Calculated properties

When Cd4SeTe3 (Cm) (-1.2% biaxial strain in the (100) plane) is calculated with mBJ, the reciprocal of the direction-averaged inverse hole effective mass is 0.368 m₀. When CsCl-type RhAl is calculated with TPSS (remark: doubtful: the average over energy may be far from the value at the Fermi level itself, and can even change the other way), the DOS within ~0.2 eV of E_F is 0.263 states/eV per atom. When InAuSb₂ (P-4m2, tetragonal) is calculated with GGA-PBEsol, the DOS within ~0.2 eV of E_F is 0.489 states/eV per atom, the average Fermi velocity is 6.920 10⁵ m/s, the Hill-averaged shear modulus G_H is 6.31 GPa, the Young's modulus (Voigt–Reuss–Hill average) is 18.19 GPa, the second-order elastic constant C11 is 70.15 GPa and the second-order elastic constant C12 is 37.68 GPa. We ran PET-MAD-S 1.6+D3(BJ) (machine-learned potential) on LaOBiS₂ (P4/nmm, tetragonal) (remark: without LO-TO splitting) and found that its top zone-centre optical mode is 498 1/cm. We ran MS2 on ordered CdS₀.₇₅Se₀.₂₅ (R3m, rhombohedral) and found that its reciprocal of the direction-averaged inverse hole effective mass is 0.354 m₀. We ran PET-OMat-S (machine-learned potential) on a sheet of MoTe2 (+6% biaxial strain in its plane) and found that its strain energy per atom is 74.24 meV/atom and its average in-plane stress σ_2D (+ tensile, − compressive) is 4.664 N/m. We ran GGA-PBE on La2NiSnO6 (P21/c) (spins alternating (001) planes) and found that its cell volume per atom is 13.3 Å^3/atom. We ran GGA-PBEsol on CaAgO2 (Cmme) (+2.4% uniaxial strain along [001]) and found that its lattice parameter a is 6.765 Å, its lattice parameter b is 9.010 Å, its lattice parameter c is 3.475 Å, its ρ is 5.644 g cm⁻³, its average nearest-neighbor distance ⟨d_NN⟩ is 2.187 Å and its minimum first-shell distance around Ag is 2.094 Å. Measurements on unstrained LaN (B1, Fm-3m) find a Debye temperature of 300 K (calorimetric, computed per mole of metal atoms only, low-temperature specific heat). We ran PW91 on LaN (Fm-3m, cubic) (at the lattice parameters of LaO) and found that its second-order elastic constant C44 is 68.77 GPa, its ν (Hill average) is 0.293, its longitudinal acoustic velocity (polycrystalline average) is 6.047 km/s, its transverse wave speed c_T in a polycrystalline solid is 3.272 km/s and its elastic Debye temperature θ_D is 420.2 K. We ran LDA on B2NP (R3m) (+1% biaxial strain in the (0001) plane) and found that its lattice parameter a is 2.904 Å, its lattice parameter c is 14.30 Å, its ρ is 3.175 g cm⁻³, its average nearest-neighbor distance ⟨d_NN⟩ is 1.680 Å, its minimum first-shell distance around P is 1.847 Å and its longest center-to-vertex distance in the P coordination polyhedron is 1.947 Å. We ran GGA-PBE on Ge₃SSe₂ (Immm, orthorhombic) and found that its ΔH_f is -0.21 eV per atom. We ran PBE+D3(BJ) on InGaSSe (P3m1, trigonal) (remark: without LO-TO splitting) and found that its top zone-centre optical mode is 304 1/cm. We ran GGA-PBEsol on Li₃Mg₂Bi₂ (C2/m, monoclinic) and found that its ΔH_f is -0.17 eV per atom. We ran r²SCAN on Cd3B2Ge3C2 (P-6m2) (at 3 GPa) and found that its DOS within ~0.2 eV of E_F is 0.310 states/eV per atom. We ran AM05 on ordered Mg₀.₇₅Zn₀.₂₅O (R-3m, rhombohedral) and found that its ΔH_f is -2.42 eV per atom. We ran vdW-DF-cx on Ni₂PI (P-6m2, hexagonal) and found that its B_0 is 99 GPa.